Simulation summary

compound	space group	method	result
SrCu2S2	Fddd, #70	r²SCAN	field gradient Vzz (Sr) 3.27 ×10²¹ V/m²; field gradient's asymmetry (Sr) 0.91; quadrupole coupling size (Sr) 24.1 MHz; highest NQR line (Sr) 3.74 MHz; field gradient Vzz (Cu) -2.68 ×10²¹ V/m²; field gradient's asymmetry (Cu) 0.82
Sc2Co	I4/mcm, #140	r²SCAN	states at the Fermi level per eV per atom of its element (Sc 3d) 1.09; states at the Fermi level per eV per atom of its element (Co 3d) 0.27
Ti(PO4)F	C2/c, #15	r²SCAN	bulk over shear modulus 1.32; longitudinal sound speed 6.77 km/s; transverse sound speed 4.16 km/s; mean sound speed 4.59 km/s; Debye temperature 597 K; minimum lattice thermal conductivity 1.6 W/(m K)
RbGaCl3	P21/c	r2SCAN+rVV10	calculated least direct gap 4.62 eV
Ca2La2In2N	I4_1/amd, #141	r²SCAN	nearest neighbours (Ca–N) 2.42 Å; nearest neighbours (La–N) 2.56 Å; nearest neighbours (In–In) 3.33 Å
Sr13Al14	C2/m, #12	r²SCAN	magnetisation 0.016 T; spin polarisation at Fermi level -12 %
CoRu5Al6	Immm	r²SCAN	states at the Fermi level per eV per atom of its element (Co 3d) 1.26; states at the Fermi level per eV per atom of its element (Ru 4d) 1.37; states at the Fermi level per eV per atom of its element (Al 3p) 0.16
Eu2Re6S11	R-3c, #167	r²SCAN	bulk modulus 64 GPa
Ba2AlS4	P21/m	r2SCAN+rVV10	permittivity at 633 nm (ε1) 2.5; permittivity at 633 nm (ε2) 0.37
NbN	I41md	r²SCAN	mean Bader charge (Nb) 1.59 e; mean Bader charge (N) -1.59 e
PN4H8I	P4/nbm	r2SCAN+rVV10	hole mass (in the ab plane) 8.8 m_e; hole mass (along c) 0.64 m_e
Cs3AlGe2O7	C2/c, #15	r2SCAN shifted to the HSE06 gap	refractive index at long wavelengths 1.65; electronic permittivity 2.71; refractive index at 589 nm 1.67; birefringence at long wavelengths 0.020; birefringence at 589 nm 0.021; Abbe number 52
LaPdBN	P4/nmm, #129	r²SCAN	shear modulus 63.6 GPa; Young's modulus 167 GPa; Poisson ratio 0.31; density 7.74 g/cm³; hydrostatic bulk modulus 150 GPa; universal anisotropy index 0.57
Tl2(HF2)2F	P-1, #2	HSE	calculated band gap 3.5 eV
Sc2ZrGa4	I4/mmm	r²SCAN	colour CIELAB (L*) 73; colour CIELAB (a*) 5; colour CIELAB (b*) -1; colour CIELAB (C*) 5
MgScGaS4	Imma, #74	r²SCAN	energy above hull 37 meV/atom; cohesive energy 4.45 eV/atom; density 3.15 g/cm³
Cs3Lu2Cl9	R-3c, #167	HSE	calculated band gap 6.5 eV
Ba3AuP	P21/m	r2SCAN+rVV10	absorption of a small sphere in water (400 to 700 nm) 23 μm²/μm³; absorption of a small sphere in water (700 to 1350 nm) 13 μm²/μm³
orthorhombic lanthanum cuprate	-	r²SCAN	quadrupole coupling size (Cu) 50.3 MHz; highest NQR line (Cu) 25.2 MHz
Fr3WF8	I-42m	HSE	sizes of the largest moments within atomic spheres (W) 0.51 μB
C14H12CdN6O6	P2_1/c, #14	r2SCAN+rVV10	field gradient Vzz (Cd) -10.5 ×10²¹ V/m²; field gradient's asymmetry (Cd) 0.07
LaPtAl4Ge2	R-3m, #166	r²SCAN	elastic constant (C11) 179 GPa; elastic constant (C12) 55.9 GPa; elastic constant (C13) 48.7 GPa; elastic constant (C33) 169 GPa; elastic constant (C44) 49.2 GPa; elastic constant (C14) 13.2 GPa
NaPbInTe3	P2_1/m, #11	r2SCAN+rVV10	mean Bader charge (Na) 0.85 e; mean Bader charge (Pb) 0.72 e; mean Bader charge (In) 0.80 e; mean Bader charge (Te) -0.79 e
Rb2TiSi6O15	Cc, #9	r²SCAN	bulk over shear modulus 1.03; longitudinal sound speed 5.58 km/s; transverse sound speed 3.63 km/s; mean sound speed 3.98 km/s; Debye temperature 489 K; minimum lattice thermal conductivity 1.2 W/(m K)